ordered CdGe₀.₅Si₀.₅P₂ (I-4, #82) by r2SCAN -> wavenumber of the highest-lying longitudinal polar phonon 480 cm^-1